Calculated properties

diamond cubic Si in #227, carbon–chlorine defect pair (C(Si)–Cl(i)), net spin 1 μB at charge 0 and 0 μB at charge -1, in a metastable form at charge -1; DD-r2SCAN (remark: one charge would lose its carrier to a band); mass-weighted displacement ΔQ between the charge states (0/-1) 1.12 amu^½ Å; largest displacement of an atom between the charge states (0/-1) 0.16 Å